Computed values

PBEsol gives a CdZnSeTe(11-20) slab [P3m1, no. 156] (8.5 Å thick layer) a surface energy of 0.1 J/m². PBE predicts that an ordered W0.4Mo0.6(100) slab [C2/m, no. 12] (19.2 Å thick layer) (remark: doubtful: it includes the strain energy of another functional's geometry) has a surface energy of 3.2 J/m². PBEsol gives a Li2Ag2Cl3Br(11-20) slab [R3m, no. 160] (9.5 Å thick layer) a surface energy of 0.2 J/m². r2SCAN gives a TaAs(100) slab [I41md, no. 109] (5.2 Å thick layer) a surface energy of 2.5 J/m². rev-vdW-DF2 gives an orthorhombic PtSi(001) slab [Pnma, no. 62] (5.9 Å thick layer) (remark: doubtful: it includes the strain energy of another functional's geometry) a surface energy of 1.8 J/m². LDA predicts that a Zr4C3N(11-20) slab [R-3m, no. 166] (8.3 Å thick layer) (remark: doubtful: it includes the strain energy of another functional's geometry) has a surface energy of 3.5 J/m². RPBE gives an YTaSi2(010) slab [Pmc21, no. 26] (5.3 Å thick layer) (remark: doubtful: it includes the strain energy of another functional's geometry) a surface energy of 1.3 J/m². PET-OMat-S (machine-learned potential) gives a Ga2AlPAs2(100) slab [I-4m2, no. 119] (4.0 Å thick layer) a surface energy of 0.5 J/m². PBEsol predicts that a PdSn4(110) slab [Ccce, no. 68] (5.6 Å thick layer) has a surface energy of 0.6 J/m². r2SCAN predicts that a KNa2AsO4(100) slab [I-42m, no. 121] (11.5 Å thick layer) has a surface energy of 0.6 J/m². PET-OMat-S (machine-learned potential) gives the (11-20) surface of SnSi3C2Ge2 [P3m1] (3.6 Å film) a surface energy of 0.6 J/m². PET-MAD-S 1.6 (machine-learned potential) predicts that a PtSn4(001) slab [Ccce, no. 68] (6.5 Å thick layer) has a surface energy of 0.6 J/m². PBE gives a CaPd2Ge2(100) slab [I4/mmm, no. 139] (4.4 Å thick layer) a surface energy of 0.9 J/m². PET-MAD-S 1.6 (machine-learned potential) predicts that a Zr3CN2(10-10) slab [P-3m1, no. 164] (11.3 Å thick layer) has a surface energy of 2.9 J/m². PBEsol predicts that an ordered HgSe0.5Te0.5(11-20) slab [R3m, no. 160] (11.2 Å thick layer) has a surface energy of 0.2 J/m². PBEsol gives the (100) surface of Sc5InN6 [C2/m] (4.8 Å film) a surface energy of 3.2 J/m².